Crystal & Space group & Theory & Result \\
\hline
Sn$_3$WP$_6$O$_{24}$ & R3, No. 146 & r2SCAN with spin–orbit coupling & spin-splitting energy ΔE (VB) 7 meV; conduction-band split-off energy 0.48 eV; spin splitting Δ$_{CB}$ 10 meV; conduction band spin splitting parameter α$_c$ 0.09 eV Å \\
CuY$_3$SiS$_7$ & P6$_3$, No. 173 & r2SCAN with spin–orbit coupling & spin-splitting energy ΔE (VB) 29 meV; spin splitting Δ$_{CB}$ 0.00 meV \\
AgK$_2$PS$_4$ & P$\bar{1}$, No. 2 & r2SCAN with spin–orbit coupling & spin-splitting energy ΔE (VB) 0.00 meV; valence-band spin-splitting coefficient α 0.00 eV Å; spin splitting Δ$_{CB}$ 0.00 meV; conduction band spin splitting parameter α$_c$ 0.00 eV Å \\
yttrium silver tin sulfide (YAgSnS$_3$) & P2$_1$/m, No. 11 & r2SCAN with spin–orbit coupling & spin-splitting energy ΔE (VB) 0.00 meV; valence-band spin-splitting coefficient α 0.00 eV Å; spin splitting Δ$_{CB}$ 0.00 meV; conduction band spin splitting parameter α$_c$ 0.00 eV Å \\